DFT results

alpha-aluminum oxide (R-3c), tantalum incorporated on the aluminum sublattice, charge 0, spin 1, about C3 symmetry, nucleus: Al with 6 O at 1.84 to 1.98 Å, 3.57 Å from the atom with the most spin, mean of 3 alike | PBEsol on HSE06 geometries (remark: the isotropic part lacks core polarization) | isotropic ²⁷Al hyperfine coupling a 13.8 MHz | axial ²⁷Al hyperfine coupling b (A∥ = a + 2b) 0.76 MHz
amorphous In-Ga-Zn-O (In:Ga:Zn = 3:1:1), In atom (neighbours O at 2.11, 2.12, 2.18, 2.19 and 2.45 Å; H at 1.85 Å; nearest metal Zn at 3.18 Å; 1.85 Å from the defect) at an O vacancy holding one H (charge -1; as H on metal; the missing O was bonded to 3 In and 1 Zn; nearest metals In at 2.0 Å, Zn at 2.2 Å, In at 2.3 Å, In at 2.3 Å and Ga at 3.0 Å) | LAK ΔSCF on r²SCAN geometries (remark: not checked against measurements; a learned potential made the glass; it may ionize in a larger cell; metals trap two of the electrons, and in HSE06 such forms are almost never as stable as charge +1; includes a lasting rearrangement of the glass; without the cell's charged background, about 0.2 eV higher per unit of positive charge) | core-level In 3d binding-energy shift (relative to its element's mean in the defect-free film) -0.26 eV